Computed values

- NaCl-type ZrAs: r2SCAN+rVV10 hyperbolic window width ΔE 0.00 eV, metric chroma (C*) 4, perceptual lightness L* 68, a* -3, b* component in CIE L*a*b* color space -4, smallest principal value of ħω_p 6.17 eV
- Ca<sub>2</sub>P [R-3m]: DFT (r2SCAN) hyperbolic window width ΔE 0.00 eV, metric chroma (C*) 18, perceptual lightness L* 53, a* 1, b* component in CIE L*a*b* color space -18, smallest principal value of ħω_p 1.92 eV
- infinite-layer LaNiO<sub>2</sub>: DFT (r2SCAN) hyperbolic window width ΔE 0.00 eV, metric chroma (C*) 9, perceptual lightness L* 56, a* 1, b* component in CIE L*a*b* color space -9, solar absorption efficiency of a flat surface 74 %
- Sb<sub>4</sub>As<sub>2</sub>Te<sub>3</sub> [P-3m1]: r2SCAN+D4 hyperbolic window width ΔE 0.00 eV, metric chroma (C*) 2, perceptual lightness L* 92, a* -1, b* component in CIE L*a*b* color space -2, solar absorption efficiency of a flat surface 22 %
- LiCu<sub>2</sub>Al<sub>4</sub> [R-3m]: DFT (r2SCAN) hyperbolic window width ΔE 0.00 eV, metric chroma (C*) 10, perceptual lightness L* 81, a* -5, b* component in CIE L*a*b* color space -8, smallest principal value of ħω_p 6.26 eV
- ScCu<sub>3</sub>Al<sub>2</sub> [P6<sub>3</sub>/mmc]: DFT (r2SCAN) hyperbolic window width ΔE 0.10 eV, metric chroma (C*) 2, perceptual lightness L* 80, a* 1, b* component in CIE L*a*b* color space 1, smallest principal value of ħω_p 2.65 eV
- rock-salt YTe [Fm-3m]: r2SCAN+rVV10 hyperbolic window width ΔE 0.00 eV, metric chroma (C*) 43, perceptual lightness L* 60, a* 17, b* component in CIE L*a*b* color space 40, smallest principal value of ħω_p 5.89 eV
- Sc<sub>3</sub>In<sub>2</sub>Te<sub>6</sub> [C2/m]: r2SCAN+rVV10 hyperbolic window width ΔE 0.00 eV, metric chroma (C*) 3, perceptual lightness L* 71, a* -2, b* component in CIE L*a*b* color space -1, smallest principal value of ħω_p 1.86 eV
- Cs2Au3 [Immm]: DFT (r2SCAN) hyperbolic window width ΔE 0.44 eV, metric chroma (C*) 6, perceptual lightness L* 64, a* 6, b* component in CIE L*a*b* color space -1, smallest principal value of ħω_p 1.31 eV
- Na<sub>2</sub>PdAu<sub>3</sub> [R-3m]: DFT (r2SCAN) hyperbolic window width ΔE 0.00 eV, metric chroma (C*) 1, perceptual lightness L* 80, a* 0.00, b* component in CIE L*a*b* color space -1, smallest principal value of ħω_p 4.22 eV
- Cu<sub>2</sub>In<sub>9</sub>O<sub>2</sub>N<sub>6</sub> [I-4m2]: DFT (r2SCAN) hyperbolic window width ΔE 0.18 eV, metric chroma (C*) 6, perceptual lightness L* 55, a* 4, b* component in CIE L*a*b* color space 4, smallest principal value of ħω_p 1.26 eV
- MoAl<sub>2</sub> [P6<sub>2</sub>22]: DFT (r2SCAN) hyperbolic window width ΔE 0.00 eV, metric chroma (C*) 23, perceptual lightness L* 68, a* 23, b* component in CIE L*a*b* color space 3, smallest principal value of ħω_p 2.41 eV
- MgIn [I4<sub>1</sub>/a]: DFT (r2SCAN) hyperbolic window width ΔE 0.00 eV, metric chroma (C*) 2, perceptual lightness L* 91, a* -1, b* component in CIE L*a*b* color space -2, smallest principal value of ħω_p 3.81 eV
- Sc<sub>2</sub>PdAu<sub>3</sub> [P4mm]: DFT (r2SCAN) hyperbolic window width ΔE 0.00 eV, metric chroma (C*) 7, perceptual lightness L* 72, a* -7, b* component in CIE L*a*b* color space -1, smallest principal value of ħω_p 4.33 eV
- ZrTiN2 [R-3m]: r2SCAN+rVV10 hyperbolic window width ΔE 0.00 eV, metric chroma (C*) 31, perceptual lightness L* 91, a* -5, b* component in CIE L*a*b* color space 31, smallest principal value of ħω_p 7.45 eV
- MgCoGa<sub>2</sub> [I4/mmm]: r2SCAN+rVV10 hyperbolic window width ΔE 0.00 eV, metric chroma (C*) 6, perceptual lightness L* 76, a* 2, b* component in CIE L*a*b* color space -5, smallest principal value of ħω_p 3.29 eV
- La<sub>2</sub>C<sub>3</sub> [I-43d]: DFT (r2SCAN) hyperbolic window width ΔE 0.00 eV, metric chroma (C*) 20, perceptual lightness L* 68, a* -8, b* component in CIE L*a*b* color space 18, smallest principal value of ħω_p 1.40 eV
- NdTe [Fm-3m]: r2SCAN+rVV10 hyperbolic window width ΔE 0.00 eV, metric chroma (C*) 27, perceptual lightness L* 50, a* 24, b* component in CIE L*a*b* color space 12, smallest principal value of ħω_p 5.82 eV
- FeCo2Si6 [P-3m1]: DFT (r2SCAN) hyperbolic window width ΔE 0.00 eV, metric chroma (C*) 20, perceptual lightness L* 63, a* 20, b* component in CIE L*a*b* color space 3, smallest principal value of ħω_p 4.33 eV
- Mo6O3Br8 [Pm-3m]: DFT (r2SCAN) hyperbolic window width ΔE 0.00 eV, metric chroma (C*) 12, perceptual lightness L* 61, a* -5, b* component in CIE L*a*b* color space -11, smallest principal value of ħω_p 1.18 eV
- Sc<sub>2</sub>GeTe [R-3m]: DFT (r2SCAN) hyperbolic window width ΔE 0.00 eV, metric chroma (C*) 4, perceptual lightness L* 70, a* 4, b* component in CIE L*a*b* color space 0.0, smallest principal value of ħω_p 2.08 eV
- MnHf<sub>2</sub>S<sub>4</sub> [Fd-3m]: DFT (r2SCAN) hyperbolic window width ΔE 0.00 eV, metric chroma (C*) 19, perceptual lightness L* 46, a* -7, b* component in CIE L*a*b* color space -18, smallest principal value of ħω_p 3.13 eV
- Li<sub>11</sub>Ga<sub>2</sub>Al<sub>7</sub> [R-3m]: DFT (r2SCAN) hyperbolic window width ΔE 0.00 eV, metric chroma (C*) 3, perceptual lightness L* 84, a* -2, b* component in CIE L*a*b* color space -3, smallest principal value of ħω_p 3.80 eV
- Li4PdAu3 [Im-3m]: DFT (r2SCAN) hyperbolic window width ΔE 0.00 eV, metric chroma (C*) 4, perceptual lightness L* 90, a* 2, b* component in CIE L*a*b* color space 3, smallest principal value of ħω_p 6.80 eV
- Zr<sub>4</sub>AlC<sub>3</sub> [P6<sub>3</sub>/mmc]: r2SCAN+rVV10 hyperbolic window width ΔE 0.00 eV, metric chroma (C*) 3, perceptual lightness L* 74, a* 3, b* component in CIE L*a*b* color space 2, smallest principal value of ħω_p 1.63 eV
- Pd<sub>5</sub>Cu<sub>5</sub>B<sub>2</sub> [F-43m]: DFT (r2SCAN) hyperbolic window width ΔE 0.00 eV, metric chroma (C*) 4, perceptual lightness L* 81, a* 2, b* component in CIE L*a*b* color space 3, smallest principal value of ħω_p 3.15 eV
- ZnZr<sub>6</sub>S<sub>4</sub> [Cmcm]: DFT (r2SCAN) hyperbolic window width ΔE 0.00 eV, metric chroma (C*) 6, perceptual lightness L* 79, a* -1, b* component in CIE L*a*b* color space 6, smallest principal value of ħω_p 1.65 eV
- LuMgAu<sub>2</sub>Sn<sub>2</sub> [P-4m2]: DFT (r2SCAN) hyperbolic window width ΔE 0.00 eV, metric chroma (C*) 6, perceptual lightness L* 73, a* -4, b* component in CIE L*a*b* color space -5, smallest principal value of ħω_p 3.69 eV
- Mg<sub>4</sub>Ti<sub>2</sub>O<sub>3</sub>N<sub>3</sub> [P-3m1]: DFT (r2SCAN) hyperbolic window width ΔE 0.69 eV, metric chroma (C*) 8, perceptual lightness L* 49, a* 3, b* component in CIE L*a*b* color space 7, smallest principal value of ħω_p 0.02 eV
- Bi<sub>4</sub>SeS<sub>2</sub> [R-3m]: r2SCAN+rVV10 hyperbolic window width ΔE 0.00 eV, metric chroma (C*) 8, perceptual lightness L* 73, a* -1, b* component in CIE L*a*b* color space -8, solar absorption efficiency of a flat surface 53 %
- Ge2NbN4 [P63/mmc]: DFT (r2SCAN) hyperbolic window width ΔE 0.02 eV, metric chroma (C*) 8, perceptual lightness L* 60, a* -1, b* component in CIE L*a*b* color space 8, solar absorption efficiency of a flat surface 76 %
- Ca<sub>2</sub>Al<sub>3</sub>Zr<sub>14</sub>N<sub>19</sub> [P3m1]: DFT (r2SCAN) hyperbolic window width ΔE 0.00 eV, metric chroma (C*) 22, perceptual lightness L* 76, a* 2, b* component in CIE L*a*b* color space 22, solar absorption efficiency of a flat surface 51 %